Relaxed structures from a DFT study of these cases:
- dicarbonyl(cyclopentadienyl)cobalt adsorbed on a full inhibitor layer of acetic acid (bound by AcOH + OH* → C2H3O2* + H2O; 3.4 per nm²) on amorphous SiO2 with 4.1 OH per nm²
- the reaction [C2H3O2]* + CoCp(CO)2 → [C2H3O2]Co(C5H5)(CO)* + CO (CoCp(CO)2 = dicarbonyl(cyclopentadienyl)cobalt) at a full inhibitor layer of acetic acid (bound by AcOH + OH* → C2H3O2* + H2O; 3.4 per nm²) on amorphous SiO2 with 4.1 OH per nm²
- the reaction CoCp(CO)2 → Co(C5H5)(CO)* + CO (CoCp(CO)2 = dicarbonyl(cyclopentadienyl)cobalt) at a full inhibitor layer of acetic acid (bound by AcOH + OH* → C2H3O2* + H2O; 3.4 per nm²) on amorphous SiO2 with 4.1 OH per nm²
- the reaction O-H* + CoCp(CO)2 → O-Co(CO)2* + CpH (CoCp(CO)2 = dicarbonyl(cyclopentadienyl)cobalt) at a full inhibitor layer of acetic acid (bound by AcOH + OH* → C2H3O2* + H2O; 3.4 per nm²) on amorphous SiO2 with 4.1 OH per nm²
- dicarbonyl(cyclopentadienyl)cobalt adsorbed on a full inhibitor layer of acetic acid (bound by AcOH + OH* → C2H3O2* + H2O; 3.4 per nm²), less one molecule per cell, on amorphous SiO2 with 4.1 OH per nm²
- the reaction [C2H3O2]* + CoCp(CO)2 → [C2H3O2]Co(C5H5)(CO)* + CO (CoCp(CO)2 = dicarbonyl(cyclopentadienyl)cobalt) at a full inhibitor layer of acetic acid (bound by AcOH + OH* → C2H3O2* + H2O; 3.4 per nm²), less one molecule per cell, on amorphous SiO2 with 4.1 OH per nm²
- the reaction O-H* + CoCp(CO)2 → O-Co(CO)2* + CpH (CoCp(CO)2 = dicarbonyl(cyclopentadienyl)cobalt) at a full inhibitor layer of acetic acid (bound by AcOH + OH* → C2H3O2* + H2O; 3.4 per nm²), less one molecule per cell, on amorphous SiO2 with 4.1 OH per nm²
- the reaction CoCp(CO)2 → Co(C5H5)(CO)* + CO (CoCp(CO)2 = dicarbonyl(cyclopentadienyl)cobalt) at a full inhibitor layer of acetic acid (bound by AcOH + OH* → C2H3O2* + H2O; 3.4 per nm²), less one molecule per cell, on amorphous SiO2 with 4.1 OH per nm²

They can include metastable forms and reference structures, such as a clean host or a free molecule. Learned potentials proposed many of the starting structures, and made any amorphous part.

A slab (C17CoH27O67Si29), relaxed in r2SCAN+rVV10 with the first 34 atoms held:
141
Lattice="12.0481 0 0 -0.1842 12.0409 0 0 0 30" pbc="T T F"
H 6.495 8.504 6
H 1.397 2.37 6.221
H 5.891 4.253 6.189
H 11.44 11.547 6.235
O 0.269 11.591 6.618
O 0.771 2.226 6.933
O 8.161 3.645 7.092
H 10.633 4.226 7.212
Si 6.606 3.958 7.436
Si 6.571 8.685 7.449
Si 0.771 0.764 7.654
O 7.192 10.182 7.744
H 2.94 4.14 7.884
Si 9.444 3.98 8.027
O 5.941 2.668 8.148
O 7.549 7.546 8.092
O 5.076 8.57 8.086
O 2.237 0.405 8.21
O 6.488 5.182 8.481
O 9.145 0.083 8.704
O 11.695 0.874 8.784
O 9.067 5.368 8.81
O 3.884 10.753 8.875
O 9.703 2.679 8.951
Si 7.654 6.183 8.968
Si 7.948 10.878 9.001
Si 3.326 0.06 9.346
Si 10.2 1.178 9.301
Si 4.285 9.267 9.312
O 8.806 9.659 9.647
O 2.968 8.441 9.835
O 6.863 11.426 10.101
O 5.329 9.28 10.562
O 2.308 11.819 10.685
Si 2.997 4.298 9.331
O 2.97 5.89 9.488
O 4.467 1.168 9.662
Si 5.35 2.524 9.655
O 4.373 3.756 9.985
O 1.797 3.563 10.135
O 7.298 6.463 10.516
Si 2.834 7.03 10.595
O 6.54 2.65 10.757
O 10.342 1.11 10.907
Si 9.21 9.468 11.213
O 1.411 6.815 11.341
O 10.709 9.958 11.491
O 11.742 3.294 11.567
O 4.134 7.035 11.585
Si 1.314 3.32 11.667
O 9 7.96 11.738
Si 7.122 11.488 11.704
O 9.046 3.185 11.759
Si 10.463 2.382 11.919
Si 4.971 8.401 11.919
Si 7.6 2.47 11.96
Si 7.661 7.075 11.959
Si 1.982 0.289 12.128
O 7.912 0.889 12.06
O 8.205 10.377 12.082
O 1.959 1.921 12.217
O 0.291 11.828 12.332
O 6.403 7.955 12.528
O 1.754 4.586 12.607
O 5.887 11.259 12.727
Si 1.211 6.117 12.808
Si 11.414 10.604 12.797
O 3.978 9.244 12.881
O 7.969 5.907 13.018
O 2.703 11.591 13.257
O 10.745 1.843 13.414
O 7.041 2.87 13.434
O 11.738 6.071 13.396
O 0.276 9.395 13.372
O 1.934 7.236 13.761
O 10.268 11.259 13.768
H 5.623 4.874 13.897
Si 3.361 10.287 13.954
Si 10.217 0.696 14.404
H 4.948 6.42 14.38
Si 1.119 8.497 14.42
Si 5.909 11.382 14.364
Si 8.515 5.689 14.523
O 9.161 4.217 14.621
Si 7.327 1.947 14.749
C 5.16 5.406 14.729
O 6.126 0.88 14.786
O 8.689 1.079 14.756
Si 11.254 6.498 14.901
O 9.671 6.79 14.868
O 7.166 10.473 14.917
O 4.543 10.768 14.914
H 4.231 4.924 15.021
O 2.315 9.487 14.952
O 1.546 4.882 15.448
O 0.029 7.812 15.409
H 9.369 3.896 15.53
O 7.345 5.962 15.627
H 9.441 9.521 15.679
O 0.054 10.986 15.787
O 10.984 0.771 15.856
C 6.085 5.482 15.901
O 11.469 5.29 16.015
O 7.161 2.806 16.124
C 0.596 4.626 16.15
H 3.022 6.709 16.201
C 7.634 10.518 16.2
H 5.331 8.108 16.336
H 8.204 8.485 16.359
C 8.665 9.471 16.444
C 11.486 11.785 16.44
O 5.798 5.217 17.031
C 3.291 7.405 16.983
C 4.516 8.152 17.043
Co 2.851 9.446 16.975
O 7.234 11.326 16.999
H 11.713 2.976 17.097
O 9.141 3.205 17.09
C 7.967 2.924 17.206
H 1.46 3.001 17.212
C 0.552 3.597 17.224
C 2.505 11.073 17.323
H 9.086 9.582 17.439
O 2.52 0.155 17.576
C 11.351 11.8 17.923
C 2.48 7.719 18.102
H 0.449 4.101 18.188
C 4.437 8.994 18.166
H 10.292 11.791 18.188
H 11.96 0.686 18.311
H 1.525 7.283 18.348
H 11.876 10.949 18.348
H 6.85 1.683 18.48
C 7.247 2.7 18.482
H 6.399 3.384 18.523
H 5.177 9.714 18.481
C 3.162 8.748 18.813
C 7.16 7.08 18.965
H 7.913 2.855 19.325
H 2.815 9.243 19.708
O 6.77 6.438 19.805

A slab (C16CoH27O66Si29), relaxed in r2SCAN+rVV10 with the first 34 atoms held:
139
Lattice="12.0481 0 0 -0.1842 12.0409 0 0 0 30" pbc="T T F"
H 6.495 8.504 6
H 1.397 2.37 6.221
H 5.891 4.253 6.189
H 11.44 11.547 6.235
O 0.269 11.591 6.618
O 0.771 2.226 6.933
O 8.161 3.645 7.092
H 10.633 4.226 7.212
Si 6.606 3.958 7.436
Si 6.571 8.685 7.449
Si 0.771 0.764 7.654
O 7.192 10.182 7.744
H 2.94 4.14 7.884
Si 9.444 3.98 8.027
O 5.941 2.668 8.148
O 7.549 7.546 8.092
O 5.076 8.57 8.086
O 2.237 0.405 8.21
O 6.488 5.182 8.481
O 9.145 0.083 8.704
O 11.695 0.874 8.784
O 9.067 5.368 8.81
O 3.884 10.753 8.875
O 9.703 2.679 8.951
Si 7.654 6.183 8.968
Si 7.948 10.878 9.001
Si 3.326 0.06 9.346
Si 10.2 1.178 9.301
Si 4.285 9.267 9.312
O 8.806 9.659 9.647
O 2.968 8.441 9.835
O 6.863 11.426 10.101
O 5.329 9.28 10.562
O 2.308 11.819 10.685
Si 2.998 4.297 9.33
O 2.971 5.89 9.485
O 4.467 1.168 9.662
Si 5.349 2.524 9.654
O 4.373 3.756 9.984
O 1.798 3.562 10.134
O 7.3 6.463 10.516
Si 2.835 7.029 10.593
O 6.542 2.651 10.752
O 10.34 1.11 10.907
Si 9.211 9.471 11.214
O 1.411 6.812 11.337
O 10.708 9.964 11.498
O 11.744 3.292 11.565
O 4.135 7.033 11.583
Si 1.317 3.317 11.666
O 9.001 7.963 11.738
Si 7.122 11.489 11.704
O 9.046 3.187 11.758
Si 10.462 2.384 11.917
Si 4.971 8.4 11.917
Si 7.599 2.474 11.957
Si 7.662 7.078 11.959
Si 1.986 0.288 12.131
O 7.909 0.892 12.061
O 8.205 10.38 12.082
O 1.965 1.92 12.218
O 0.293 11.834 12.335
O 6.403 7.957 12.528
O 1.756 4.584 12.605
O 5.888 11.258 12.727
Si 1.213 6.114 12.805
Si 11.415 10.613 12.804
O 3.976 9.242 12.877
O 7.967 5.912 13.023
O 2.708 11.587 13.259
O 10.741 1.848 13.413
O 7.032 2.878 13.426
O 11.74 6.069 13.394
O 0.278 9.402 13.374
O 1.936 7.234 13.756
O 10.264 11.266 13.774
H 5.616 4.89 13.957
Si 3.366 10.283 13.956
Si 10.204 0.706 14.403
H 4.939 6.437 14.438
Si 1.126 8.498 14.413
Si 5.91 11.385 14.363
Si 8.516 5.703 14.527
O 9.153 4.228 14.632
Si 7.311 1.956 14.743
O 6.114 0.885 14.779
O 8.678 1.093 14.751
C 5.163 5.426 14.792
Si 11.258 6.503 14.896
O 9.677 6.802 14.861
O 7.177 10.491 14.921
O 4.553 10.753 14.916
O 2.325 9.476 14.955
H 4.241 4.941 15.103
O 1.545 4.883 15.446
O 0.031 7.818 15.402
H 9.351 3.903 15.542
O 7.36 6 15.641
H 9.472 9.566 15.7
O 0.185 11.14 15.673
O 10.95 0.782 15.869
C 6.106 5.52 15.948
O 11.471 5.302 16.018
O 7.141 2.821 16.114
C 0.597 4.636 16.154
H 3.028 6.738 16.218
C 7.652 10.551 16.2
H 8.23 8.515 16.334
C 11.57 11.85 16.383
C 8.681 9.502 16.45
H 5.312 8.043 16.825
Co 2.788 9.464 17.005
O 7.263 11.369 16.993
O 9.116 3.205 17.097
O 5.841 5.28 17.089
C 3.168 7.412 17.052
C 7.943 2.92 17.203
H 1.448 3 17.207
H 11.696 3.025 17.157
C 0.557 3.621 17.242
C 2.609 11.133 17.274
C 4.373 8.118 17.351
O 2.706 0.233 17.485
H 9.088 9.606 17.452
C 11.501 11.798 17.87
C 2.163 7.725 18.013
H 1.168 7.312 18.059
H 0.508 4.141 18.202
H -0.003 10.93 18.231
H 10.458 11.787 18.19
H 0.094 0.663 18.273
H 6.813 1.657 18.447
C 7.217 2.672 18.471
H 6.374 3.362 18.523
C 4.092 8.953 18.452
C 2.718 8.717 18.861
H 4.771 9.652 18.916
H 7.881 2.805 19.32
H 2.223 9.204 19.688

A slab (C10H22O65Si29), relaxed in r2SCAN+rVV10 with the first 34 atoms held:
126
Lattice="12.0481 0 0 -0.1842 12.0409 0 0 0 27.5" pbc="T T F"
H 6.495 8.504 6
H 1.397 2.37 6.221
H 5.891 4.253 6.189
H 11.44 11.547 6.235
O 0.269 11.591 6.618
O 0.771 2.226 6.933
O 8.161 3.645 7.092
H 10.633 4.226 7.212
Si 6.606 3.958 7.436
Si 6.571 8.685 7.449
Si 0.771 0.764 7.654
O 7.192 10.182 7.743
H 2.94 4.14 7.884
Si 9.444 3.98 8.027
O 5.941 2.668 8.148
O 7.549 7.546 8.092
O 5.076 8.57 8.086
O 2.237 0.405 8.21
O 6.488 5.182 8.481
O 9.145 0.083 8.704
O 11.695 0.874 8.784
O 9.067 5.368 8.81
O 3.884 10.753 8.875
O 9.703 2.679 8.951
Si 7.654 6.183 8.968
Si 7.948 10.878 9
Si 3.326 0.06 9.347
Si 10.2 1.178 9.301
Si 4.285 9.267 9.312
O 8.806 9.659 9.647
O 2.968 8.441 9.835
O 6.863 11.426 10.101
O 5.329 9.28 10.562
O 2.308 11.819 10.685
Si 3.004 4.296 9.329
O 2.998 5.89 9.476
O 4.472 1.164 9.659
Si 5.353 2.519 9.656
O 4.375 3.749 9.989
O 1.797 3.571 10.135
O 7.306 6.461 10.515
Si 2.843 7.025 10.584
O 6.543 2.645 10.761
O 10.338 1.104 10.908
Si 9.2 9.482 11.215
O 1.407 6.788 11.304
O 10.686 10.003 11.486
O 11.747 3.278 11.574
O 4.132 7.038 11.587
Si 1.321 3.307 11.665
O 9.013 7.969 11.733
Si 7.104 11.487 11.712
O 9.05 3.179 11.762
Si 10.464 2.372 11.923
Si 7.674 7.084 11.949
Si 4.975 8.403 11.927
Si 7.603 2.467 11.965
Si 2.001 0.285 12.137
O 7.907 0.884 12.077
O 8.188 10.376 12.091
O 1.975 1.918 12.216
O 0.307 11.819 12.304
O 6.412 7.947 12.521
O 1.756 4.573 12.61
O 5.872 11.272 12.743
Si 1.213 6.102 12.775
Si 11.417 10.621 12.787
O 4.009 9.243 12.907
O 7.995 5.919 13.01
O 2.756 11.586 13.225
O 10.733 1.834 13.422
O 7.056 2.876 13.443
O 11.748 6.066 13.389
O 0.221 9.378 13.367
O 1.947 7.223 13.71
H 5.413 5.307 13.782
O 10.335 11.261 13.844
Si 3.356 10.28 13.973
Si 10.223 0.707 14.442
Si 1.145 8.491 14.36
Si 5.886 11.382 14.384
Si 8.544 5.695 14.508
O 9.202 4.228 14.608
H 4.107 6.119 14.698
O 6.126 0.887 14.804
O 8.699 1.094 14.81
Si 7.327 1.952 14.757
C 5.064 5.609 14.772
Si 11.281 6.51 14.891
O 9.697 6.798 14.871
O 2.273 9.5 14.905
O 7.172 10.498 14.912
O 4.524 10.772 14.96
O 0.981 0.293 15.233
H 4.955 4.692 15.355
C 6.076 6.491 15.423
O 0.08 7.81 15.396
H 9.43 3.901 15.503
O 1.583 4.905 15.508
O 7.317 5.893 15.565
H 9.417 9.575 15.701
O 10.95 0.76 15.931
O 5.887 7.59 15.856
O 11.485 5.304 16.013
C 0.183 0.365 16.133
O 7.114 2.844 16.123
C 0.611 4.651 16.176
C 7.576 10.521 16.215
H 8.205 8.53 16.421
C 8.652 9.525 16.476
O 7.09 11.273 17.022
H 11.671 3.038 17.147
O 9.105 3.233 17.086
H 1.423 3 17.236
C 7.902 3.11 17.175
C 0.535 3.626 17.257
H 9.076 9.686 17.464
C 0.452 0.011 17.558
H 1.338 11.967 17.725
H 11.843 11.088 17.761
H -0.002 0.738 18.231
H 0.465 4.136 18.22
H 6.389 4.066 18.295
C 7.121 3.268 18.435
H 6.566 2.349 18.628
H 7.781 3.503 19.263

A slab (C17CoH27O67Si29), relaxed in r2SCAN+rVV10 with the first 34 atoms held:
141
Lattice="12.0481 0 0 -0.1842 12.0409 0 0 0 30" pbc="T T F"
H 6.495 8.504 6
H 1.397 2.37 6.221
H 5.891 4.253 6.189
H 11.44 11.547 6.235
O 0.269 11.591 6.618
O 0.771 2.226 6.933
O 8.161 3.645 7.092
H 10.633 4.226 7.212
Si 6.606 3.958 7.436
Si 6.571 8.685 7.449
Si 0.771 0.764 7.654
O 7.192 10.182 7.744
H 2.94 4.14 7.884
Si 9.444 3.98 8.027
O 5.941 2.668 8.148
O 7.549 7.546 8.092
O 5.076 8.57 8.086
O 2.237 0.405 8.21
O 6.488 5.182 8.481
O 9.145 0.083 8.704
O 11.695 0.874 8.784
O 9.067 5.368 8.81
O 3.884 10.753 8.875
O 9.703 2.679 8.951
Si 7.654 6.183 8.968
Si 7.948 10.878 9.001
Si 3.326 0.06 9.346
Si 10.2 1.178 9.301
Si 4.285 9.267 9.312
O 8.806 9.659 9.647
O 2.968 8.441 9.835
O 6.863 11.426 10.101
O 5.329 9.28 10.562
O 2.308 11.819 10.685
Si 3.007 4.297 9.328
O 3.008 5.892 9.467
O 4.473 1.163 9.659
Si 5.354 2.518 9.657
O 4.376 3.747 9.99
O 1.797 3.58 10.136
O 7.305 6.459 10.515
Si 2.843 7.022 10.579
O 6.541 2.636 10.767
O 10.338 1.107 10.908
Si 9.193 9.479 11.218
O 1.405 6.778 11.291
O 10.674 10.009 11.496
O 11.745 3.282 11.572
O 4.129 7.034 11.585
Si 1.319 3.312 11.665
O 9.01 7.965 11.734
Si 7.106 11.491 11.712
O 9.048 3.181 11.761
Si 10.463 2.375 11.923
Si 4.971 8.399 11.924
Si 7.605 2.462 11.969
Si 7.67 7.08 11.95
Si 1.99 0.289 12.131
O 7.922 0.881 12.076
O 8.173 10.365 12.095
O 1.972 1.921 12.212
O 0.293 11.831 12.288
O 6.409 7.944 12.518
O 1.754 4.574 12.613
O 5.871 11.297 12.746
Si 1.21 6.105 12.768
Si 11.411 10.634 12.79
O 4.002 9.245 12.895
O 7.992 5.914 13.01
O 2.737 11.582 13.218
O 10.731 1.84 13.423
O 11.745 6.07 13.381
O 0.221 9.395 13.369
O 7.059 2.862 13.45
O 1.94 7.237 13.691
O 10.332 11.273 13.852
H 5.277 5.197 13.956
Si 3.34 10.277 13.961
Si 1.137 8.495 14.354
Si 5.862 11.4 14.382
Si 10.235 0.719 14.456
Si 8.559 5.669 14.497
O 9.233 4.209 14.582
O 6.151 0.884 14.847
O 8.71 1.095 14.838
Si 7.341 1.964 14.781
C 5.017 5.604 14.937
H 4.081 6.153 14.88
Si 11.286 6.504 14.889
O 9.698 6.78 14.874
O 2.273 9.492 14.907
O 7.154 10.526 14.93
O 4.508 10.776 14.939
O 0.97 0.233 15.2
C 6.122 6.485 15.409
O 0.072 7.814 15.388
H 9.458 3.884 15.481
O 1.625 5.005 15.51
H 4.913 4.747 15.607
O 7.321 5.816 15.554
H 9.464 9.748 15.606
O 6.04 7.649 15.686
O 10.978 0.797 15.938
O 11.51 5.301 16.008
C 0.219 0.414 16.125
O 7.126 2.867 16.131
C 0.67 4.713 16.187
C 7.512 10.367 16.21
H 8.43 8.496 16.272
C 8.732 9.54 16.385
O 9.114 3.313 17.07
O 6.887 10.836 17.149
H 11.795 3.11 17.229
C 7.906 3.233 17.161
O 4.435 1.719 17.331
H 1.555 3.105 17.252
C 0.654 3.712 17.291
H 9.147 9.69 17.378
H 4.735 8.433 17.541
C 0.567 0.216 17.564
C 4.91 0.69 17.602
H 1.645 0.297 17.692
H 2.66 10.109 17.764
H 0.069 11.248 17.848
H 6.4 4.336 18.141
Co 5.225 11.19 18.111
H 0.035 0.915 18.204
H 0.614 4.246 18.243
C 4.597 9.18 18.307
C 7.117 3.548 18.381
C 3.52 10.071 18.414
H 6.536 2.671 18.67
C 9.017 11.885 19.047
O 8.755 0.878 19.081
H 7.777 3.861 19.184
C 5.539 9.505 19.35
H 6.503 9.035 19.477
C 3.812 10.972 19.507
H 3.177 11.779 19.841
C 5.04 10.567 20.126
H 5.502 11.01 20.993

A slab (C16CoH27O66Si29), relaxed in r2SCAN+rVV10 with the first 34 atoms held:
139
Lattice="12.0481 0 0 -0.1842 12.0409 0 0 0 30" pbc="T T F"
H 6.495 8.504 6
H 1.397 2.37 6.221
H 5.891 4.253 6.189
H 11.44 11.547 6.235
O 0.269 11.591 6.618
O 0.771 2.226 6.933
O 8.161 3.645 7.092
H 10.633 4.226 7.212
Si 6.606 3.958 7.436
Si 6.571 8.685 7.449
Si 0.771 0.764 7.654
O 7.192 10.182 7.744
H 2.94 4.14 7.884
Si 9.444 3.98 8.027
O 5.941 2.668 8.148
O 7.549 7.546 8.092
O 5.076 8.57 8.086
O 2.237 0.405 8.21
O 6.488 5.182 8.481
O 9.145 0.083 8.704
O 11.695 0.874 8.784
O 9.067 5.368 8.81
O 3.884 10.753 8.875
O 9.703 2.679 8.951
Si 7.654 6.183 8.968
Si 7.948 10.878 9.001
Si 3.326 0.06 9.346
Si 10.2 1.178 9.301
Si 4.285 9.267 9.312
O 8.806 9.659 9.647
O 2.968 8.441 9.835
O 6.863 11.426 10.101
O 5.329 9.28 10.562
O 2.308 11.819 10.685
Si 3.002 4.298 9.328
O 2.997 5.892 9.472
O 4.473 1.164 9.66
Si 5.352 2.52 9.657
O 4.373 3.749 9.988
O 1.793 3.576 10.133
O 7.309 6.457 10.517
Si 2.84 7.024 10.583
O 6.537 2.645 10.77
O 10.334 1.106 10.908
Si 9.198 9.479 11.216
O 1.403 6.786 11.301
O 10.682 10.004 11.486
O 11.742 3.283 11.568
O 4.13 7.033 11.584
Si 1.315 3.312 11.662
O 9.011 7.968 11.735
Si 7.108 11.49 11.711
O 9.046 3.182 11.76
Si 10.461 2.375 11.921
Si 4.971 8.398 11.924
Si 7.601 2.468 11.971
Si 7.673 7.08 11.954
Si 1.992 0.291 12.13
O 7.909 0.886 12.078
O 8.187 10.374 12.094
O 1.97 1.923 12.21
O 0.296 11.83 12.287
O 6.409 7.944 12.517
O 1.748 4.575 12.61
O 5.879 11.277 12.747
Si 1.208 6.106 12.776
Si 11.419 10.627 12.782
O 3.998 9.243 12.892
O 7.998 5.92 13.018
O 2.741 11.587 13.218
O 10.732 1.836 13.419
O 11.741 6.076 13.39
O 0.23 9.389 13.357
O 7.066 2.871 13.457
O 1.943 7.232 13.703
O 10.339 11.262 13.845
H 5.191 5.256 14.038
Si 3.34 10.279 13.957
Si 10.238 0.708 14.444
Si 1.14 8.495 14.355
Si 5.865 11.396 14.381
Si 8.562 5.67 14.508
O 9.249 4.217 14.594
O 6.144 0.887 14.827
O 8.709 1.072 14.82
Si 7.347 1.954 14.773
Si 11.282 6.513 14.897
O 9.693 6.791 14.889
O 2.273 9.497 14.905
O 4.511 10.769 14.937
C 4.988 5.682 15.025
H 4.077 6.273 14.995
O 7.157 10.537 14.956
O 0.972 0.217 15.211
C 6.152 6.514 15.442
O 0.071 7.825 15.39
H 9.455 3.88 15.495
O 1.608 4.968 15.474
O 7.314 5.784 15.555
H 4.87 4.836 15.706
O 6.138 7.687 15.695
H 9.492 9.861 15.685
O 10.976 0.791 15.928
O 11.513 5.318 16.024
C 0.215 0.416 16.127
O 7.185 2.819 16.154
C 0.665 4.706 16.18
C 7.513 10.442 16.241
H 8.483 8.598 16.364
C 8.754 9.654 16.458
O 9.199 3.226 17.055
C 8.011 3.016 17.199
H 11.804 3.108 17.239
O 6.877 10.938 17.159
O 4.385 1.79 17.294
H 1.563 3.117 17.26
C 0.657 3.718 17.294
H 4.648 8.539 17.369
H 9.148 9.842 17.453
C 0.559 0.245 17.571
C 4.859 0.762 17.567
H 2.603 10.246 17.618
H 1.62 0.439 17.715
H 0.18 11.243 17.838
Co 5.171 11.258 18.068
H 11.993 0.875 18.21
H 0.613 4.26 18.242
C 4.505 9.255 18.164
C 3.444 10.16 18.289
C 7.31 2.949 18.506
H 6.391 3.533 18.465
H 7 1.91 18.677
C 5.431 9.518 19.237
H 7.964 3.286 19.304
H 6.384 9.025 19.363
C 3.728 11.007 19.427
H 3.101 11.811 19.784
C 4.935 10.553 20.051
H 5.385 10.947 20.947

A slab (C17CoH27O67Si29), relaxed in r2SCAN+rVV10 with the first 34 atoms held:
141
Lattice="12.0481 0 0 -0.1842 12.0409 0 0 0 30" pbc="T T F"
H 6.495 8.504 6
H 1.397 2.37 6.221
H 5.891 4.253 6.189
H 11.44 11.547 6.235
O 0.269 11.591 6.618
O 0.771 2.226 6.933
O 8.161 3.645 7.092
H 10.633 4.226 7.212
Si 6.606 3.958 7.436
Si 6.571 8.685 7.449
Si 0.771 0.764 7.654
O 7.192 10.182 7.744
H 2.94 4.14 7.884
Si 9.444 3.98 8.027
O 5.941 2.668 8.148
O 7.549 7.546 8.092
O 5.076 8.57 8.086
O 2.237 0.405 8.21
O 6.488 5.182 8.481
O 9.145 0.083 8.704
O 11.695 0.874 8.784
O 9.067 5.368 8.81
O 3.884 10.753 8.875
O 9.703 2.679 8.951
Si 7.654 6.183 8.968
Si 7.948 10.878 9.001
Si 3.326 0.06 9.346
Si 10.2 1.178 9.301
Si 4.285 9.267 9.312
O 8.806 9.659 9.647
O 2.968 8.441 9.835
O 6.863 11.426 10.101
O 5.329 9.28 10.562
O 2.308 11.819 10.685
Si 3.006 4.294 9.329
O 3.002 5.889 9.471
O 4.473 1.163 9.658
Si 5.356 2.517 9.659
O 4.378 3.748 9.99
O 1.798 3.572 10.135
O 7.301 6.461 10.514
Si 2.843 7.023 10.58
O 6.539 2.631 10.776
O 10.341 1.108 10.907
Si 9.191 9.479 11.218
O 1.406 6.782 11.298
O 10.67 10.01 11.498
O 11.744 3.283 11.573
O 4.132 7.034 11.583
Si 1.317 3.307 11.664
O 9.01 7.964 11.732
Si 7.103 11.491 11.711
O 9.044 3.177 11.773
Si 10.462 2.373 11.926
Si 7.67 7.081 11.948
Si 4.972 8.399 11.924
Si 7.603 2.453 11.98
Si 1.996 0.284 12.135
O 7.932 0.875 12.075
O 8.164 10.358 12.092
O 1.969 1.917 12.214
O 0.303 11.817 12.298
O 6.409 7.944 12.521
O 1.757 4.57 12.61
O 5.86 11.316 12.739
Si 1.214 6.1 12.771
Si 11.414 10.623 12.794
O 4.008 9.243 12.899
O 7.986 5.914 13.008
O 2.752 11.584 13.219
O 10.738 1.832 13.422
O 11.749 6.063 13.384
O 0.219 9.375 13.364
O 7.051 2.835 13.464
O 1.946 7.223 13.704
H 5.375 5.295 13.851
O 10.343 11.263 13.862
Si 3.349 10.277 13.965
Si 1.142 8.488 14.356
Si 5.88 11.379 14.379
Si 10.247 0.713 14.46
Si 8.554 5.681 14.496
O 9.216 4.217 14.578
H 4.119 6.205 14.745
O 8.725 1.095 14.843
Si 7.349 1.945 14.799
C 5.052 5.655 14.83
O 7.198 10.477 14.836
O 6.172 0.851 14.89
Si 11.286 6.503 14.888
O 9.7 6.789 14.863
O 2.273 9.495 14.899
O 4.521 10.765 14.947
O 1.005 0.256 15.215
C 6.115 6.511 15.43
O 0.078 7.807 15.392
H 9.46 3.889 15.471
H 4.906 4.769 15.452
O 1.594 4.932 15.523
O 7.33 5.863 15.564
H 9.419 9.675 15.638
O 5.986 7.633 15.831
O 11 0.793 15.933
O 11.487 5.3 16.011
C 0.231 0.388 16.129
O 7.124 2.86 16.146
C 7.441 10.256 16.135
C 0.627 4.675 16.198
H 8.441 8.432 16.411
C 8.679 9.498 16.416
O 6.637 10.684 16.956
O 9.129 3.307 17.054
H 11.709 3.083 17.222
C 7.92 3.251 17.156
H 1.463 3.063 17.298
C 0.569 3.68 17.306
H 9.054 9.774 17.399
C 0.53 0.099 17.563
H 1.605 0.078 17.723
H -0.065 11.153 17.794
H 6.535 4.503 18.125
H 0.039 0.813 18.221
H 0.504 4.218 18.255
H 7.12 7.897 18.296
C 7.153 3.636 18.37
C 8.849 0.29 18.505
H 6.476 2.832 18.658
Co 6.367 10.582 18.849
C 5.485 12.039 18.898
O 5.036 0.969 18.968
C 6.888 8.562 19.115
H 7.834 3.884 19.178
H 4.682 8.304 19.301
O 9.173 0.863 19.432
C 5.59 8.785 19.626
H 8.902 9.39 19.679
C 7.833 9.384 19.819
C 5.709 9.827 20.59
C 7.102 10.18 20.721
H 4.9 10.27 21.151
H 7.503 10.926 21.391
